V2Ir9Cu (P4/mmm), neutral missing Ir atom (site 4 of 4), pure-element reservoirs, 48-atom supercell by DFT (PBEsol) => defect formation enthalpy ΔH_f 2.41 eV
Y4Zn3In (R-3m), neutral missing Zn atom (8-fold site), pure-element reservoirs, 32-atom supercell by SOGGA (remark: doubtful: it includes the strain energy of another functional's geometry) => defect formation enthalpy ΔH_f 1.61 eV
TaW4N5 (P-6m2), neutral missing W atom (site 1 of 2), pure-element reservoirs, 40-atom supercell by r2SCAN meta-GGA => defect formation enthalpy ΔH_f -2.10 eV
Sn5Ge5Si6 (P1), neutral missing Ge atom (site 2 of 5), pure-element reservoirs, 32-atom supercell by PBEsol+D3(BJ) (remark: doubtful: it includes the strain energy of another functional's geometry) => defect formation enthalpy ΔH_f 1.01 eV
In2GaAlSb4 (Pm), neutral missing Al atom (site 2 of 2), pure-element reservoirs, 32-atom supercell by PET-OMAD-S (machine-learned potential) => defect formation enthalpy ΔH_f 2.15 eV
ZnP2O4H4 (Pmma), neutral missing Zn atom, pure-element reservoirs, 44-atom supercell by rVV10 => defect formation enthalpy ΔH_f 6.42 eV
VMnNi14 (P4/mmm), neutral Mn-on-Ni antisite (site 1 of 5), 32-atom cell, from the pure elements by r2SCAN meta-GGA (remark: doubtful: it includes the strain energy of another functional's geometry) => defect formation enthalpy ΔH_f -0.87 eV
Ru3GaAl2 (Cmmm), neutral Ga-on-Al antisite defect, pure-element reservoirs, 24-atom supercell by vdW-DF-C09 (remark: doubtful: it includes the strain energy of another functional's geometry) => defect formation enthalpy ΔH_f 0.69 eV
Nb4C2SiSn (P-6m2), neutral Si-on-C antisite, 32-atom cell, from the pure elements by r2SCAN+SOC => defect formation enthalpy ΔH_f 2.54 eV
LaAgOSe (P4/nmm), neutral H interstitial, 32-atom cell, from the pure elements by MS0 (remark: doubtful: it includes the strain energy of another functional's geometry) => defect formation enthalpy ΔH_f 2.48 eV
TiFe2Al (P4/mmm), neutral O interstitial, pure-element reservoirs, 32-atom supercell by SOGGA11 (remark: doubtful: it includes the strain energy of another functional's geometry) => defect formation enthalpy ΔH_f -0.81 eV
LaRh2B2N (I4/mmm), neutral B-on-Rh antisite defect, pure-element reservoirs, 30-atom supercell by r2SCAN+SOC (remark: doubtful: it includes the strain energy of another functional's geometry) => defect formation enthalpy ΔH_f 3.57 eV
Sn4GeSi3 (Amm2), neutral Ge-on-Si antisite defect (next to 2 Si and 2 Sn), pure-element reservoirs, 32-atom supercell by vdW-DF-cx (remark: doubtful: it includes the strain energy of another functional's geometry) => defect formation enthalpy ΔH_f -0.12 eV
Sc4GaAl3N8 (Cm), neutral interstitial Ga, pure-element reservoirs, 32-atom supercell by PET-OMat-S (machine-learned potential) => defect formation enthalpy ΔH_f 4.97 eV
La2Pt2Pd4B (I4/mmm), neutral N interstitial, pure-element reservoirs, 36-atom supercell by r2SCAN+SOC (remark: doubtful: it includes the strain energy of another functional's geometry) => defect formation enthalpy ΔH_f 0.01 eV
Cd3HgS3Se (Amm2), neutral Cd-on-Hg antisite defect, pure-element reservoirs, 32-atom supercell by HSE06 hybrid DFT (remark: doubtful: it includes the strain energy of another functional's geometry) => defect formation enthalpy ΔH_f -1.08 eV
NbCuAl2 (P4/mmm), neutral missing Cu atom, pure-element reservoirs, 32-atom supercell by PET-OMAD-S (machine-learned potential) => defect formation enthalpy ΔH_f 1.54 eV
CdRhF6 (R-3), neutral O interstitial, pure-element reservoirs, 32-atom supercell by DFT (PBEsol) => defect formation enthalpy ΔH_f 1.54 eV
CsAg3Se2 (C2/m), neutral missing Se atom (site 2 of 2), pure-element reservoirs, 36-atom supercell by r2SCAN-L (remark: doubtful: it includes the strain energy of another functional's geometry) => defect formation enthalpy ΔH_f 1.63 eV
CaMg6Y (P-6m2), neutral missing Mg atom (site 2 of 2), pure-element reservoirs, 48-atom supercell by r2SCAN meta-GGA => defect formation enthalpy ΔH_f 1.08 eV
WMoGeSi3 (P4/mmm), neutral Ge-on-Mo antisite defect, pure-element reservoirs, 48-atom supercell by DFT (PBEsol) => defect formation enthalpy ΔH_f 5.07 eV
Zr5Pb3O (P6_3/mcm), neutral Pb-on-Zr antisite defect (17-fold site), pure-element reservoirs, 36-atom supercell by DFT (PBEsol) => defect formation enthalpy ΔH_f 2.22 eV
LiNbTe2 (P63/mmc), neutral Nb-on-Te antisite, 32-atom cell, from the pure elements by MACE-MPA-0 (machine-learned potential) => defect formation enthalpy ΔH_f 3.61 eV
Pb4Sn2Se3Te3 (P1), neutral Te-on-Se antisite (site 2 of 3), 24-atom cell, from the pure elements by HSE06 hybrid DFT (remark: doubtful: it includes the strain energy of another functional's geometry) => defect formation enthalpy ΔH_f 0.38 eV